DFT results

Calculations on GeScGaSe4 [I-4m2] (constrained to the GeScSbSe4 lattice) with DFT-PBE yield a density of states within about 0.2 eV of the Fermi energy of 0.362 states/eV per atom.

With WC, we obtain for Ta2NbCN2 [Pm] a density of states within about 0.2 eV of the Fermi energy of 0.225 states/eV per atom.